Compound & Case & Functional & Remark & Change in adsorption energy from the clean surface (positive if weaker) [eV] \\
\hline
MoBr$_4$ on Si-precovered (17.7 nm⁻²), Si-terminated Mo$_3$Si(110) & slab area 1.35 × 10⁻¹⁴ cm² per cell & rev-vdW-DF2 & this method missed its lab check on clean surfaces; the surface itself rearranges; it may split as it lands; the search may have missed a lower arrangement of the layer & 0.78 \\
RhCl(PF3)2 on Rh(111) with 10.2 preadsorbed O atoms per nm² & slab area 1.57 × 10⁻¹⁴ cm² per cell & rev-vdW-DF2 & this method missed its lab check on clean surfaces; it may split as it lands & 1.01 \\